With r²SCAN+rVV10 on rescaled r²SCAN geometries, we obtain for the bound vacancy–oxygen pair in cubic platinum (Pt) (Fm-3m) (remark: not checked against measurements; run without spin, though r2SCAN would give the crystal moments) a log₁₀ cv for 50% O trapping at 100 °C (cv in vacancies per host atom) of -15.2, a log₁₀ cv for 50% O trapping at 400 °C (cv in vacancies per host atom) of -8.8 and a log₁₀ cv for 50% O trapping at 800 °C (cv in vacancies per host atom) of -5.8.

With PBEsol on rescaled r²SCAN geometries, we obtain for the V_Cu–O complex in tetragonal copper dialuminide (CuAl2) (I4/mcm) (remark: not checked against measurements) a log₁₀ cv for 50% O trapping at 100 °C (cv in vacancies per host atom) of -2.6, a log₁₀ cv for 50% O trapping at 400 °C (cv in vacancies per host atom) of -1.9 and a log₁₀ cv for 50% O trapping at 800 °C (cv in vacancies per host atom) of -1.6.

With r²SCAN, we obtain for the V_Ti–O complex in tetragonal titanium trialuminide (TiAl3) (I4/mmm) (remark: not checked against measurements) a log₁₀ cv for 50% O trapping at 100 °C (cv in vacancies per host atom) of -15.0, a log₁₀ cv for 50% O trapping at 400 °C (cv in vacancies per host atom) of -8.5 and a log₁₀ cv for 50% O trapping at 800 °C (cv in vacancies per host atom) of -5.5.

Calculations on the V_Rh–O complex in orthorhombic rhodium silicide (RhSi) (Pnma) with r²SCAN (remark: not checked against measurements) yield a log₁₀ cv for 50% O trapping at 100 °C (cv in vacancies per host atom) of -39.8, a log₁₀ cv for 50% O trapping at 400 °C (cv in vacancies per host atom) of -22.1 and a log₁₀ cv for 50% O trapping at 800 °C (cv in vacancies per host atom) of -13.9.

Calculations on the V_Al–O complex in cubic cobalt aluminide (CoAl) (Pm-3m) with r²SCAN (remark: not checked against measurements; run without spin, though r2SCAN would give the crystal moments; run without spin, though it lies lower with spin) yield a log₁₀ cv for 50% O trapping at 100 °C (cv in vacancies per host atom) of -26.6, a log₁₀ cv for 50% O trapping at 400 °C (cv in vacancies per host atom) of -15.1 and a log₁₀ cv for 50% O trapping at 800 °C (cv in vacancies per host atom) of -9.8.

With PBEsol on rescaled r²SCAN geometries, we obtain for O trapped at a vacancy of Si in Mo3Si (Pm-3n) (remark: not checked against measurements) a log₁₀ cv for 50% O trapping at 100 °C (cv in vacancies per host atom) of -30.9, a log₁₀ cv for 50% O trapping at 400 °C (cv in vacancies per host atom) of -17.5 and a log₁₀ cv for 50% O trapping at 800 °C (cv in vacancies per host atom) of -11.2.

Calculations on O trapped at a vacancy of N in Ta2N (P-31m) (the lowest of the inequivalent N sites) with PBEsol on rescaled r²SCAN geometries (remark: not checked against measurements) yield a log₁₀ cv for 50% O trapping at 100 °C (cv in vacancies per host atom) of -25.2, a log₁₀ cv for 50% O trapping at 400 °C (cv in vacancies per host atom) of -14.3 and a log₁₀ cv for 50% O trapping at 800 °C (cv in vacancies per host atom) of -9.2.

With PBEsol on rescaled r²SCAN geometries, we obtain for the V_Ni–O complex in orthorhombic dinickel silicide (Ni2Si) (Pnma) (energetically most favorable Ni site) (remark: not checked against measurements; includes the vacancy's move to another kind of site) a log₁₀ cv for 50% O trapping at 100 °C (cv in vacancies per host atom) of -14.3, a log₁₀ cv for 50% O trapping at 400 °C (cv in vacancies per host atom) of -8.3 and a log₁₀ cv for 50% O trapping at 800 °C (cv in vacancies per host atom) of -5.4.

Calculations on O trapped at a vacancy in Pd (Fm-3m) with RPBE on rescaled r²SCAN geometries (remark: not checked against measurements; run without spin, though r2SCAN would give the crystal moments) yield a log₁₀ cv for 50% O trapping at 100 °C (cv in vacancies per host atom) of -11.3, a log₁₀ cv for 50% O trapping at 400 °C (cv in vacancies per host atom) of -6.7 and a log₁₀ cv for 50% O trapping at 800 °C (cv in vacancies per host atom) of -4.5.

With r²SCAN+rVV10 on rescaled r²SCAN geometries, we obtain for the V_Co–O complex in cubic cobalt monosilicide (CoSi) (P213) (remark: not checked against measurements) a log₁₀ cv for 50% O trapping at 100 °C (cv in vacancies per host atom) of -24.4, a log₁₀ cv for 50% O trapping at 400 °C (cv in vacancies per host atom) of -13.8 and a log₁₀ cv for 50% O trapping at 800 °C (cv in vacancies per host atom) of -8.8.

Calculations on the V_Ni–O complex in cubic trinickel aluminide (Ni3Al) (Pm-3m) with RPBE on rescaled r²SCAN geometries (remark: not checked against measurements; run without spin, though r2SCAN would give the crystal moments) yield a log₁₀ cv for 50% O trapping at 100 °C (cv in vacancies per host atom) of -16.2, a log₁₀ cv for 50% O trapping at 400 °C (cv in vacancies per host atom) of -9.3 and a log₁₀ cv for 50% O trapping at 800 °C (cv in vacancies per host atom) of -6.1.

Calculations on the V_Ta–O complex in hexagonal tantalum nitride (TaN) (P-6m2) with RPBE on rescaled r²SCAN geometries (remark: not checked against measurements) yield a log₁₀ cv for 50% O trapping at 100 °C (cv in vacancies per host atom) of -16.8, a log₁₀ cv for 50% O trapping at 400 °C (cv in vacancies per host atom) of -9.7 and a log₁₀ cv for 50% O trapping at 800 °C (cv in vacancies per host atom) of -6.5.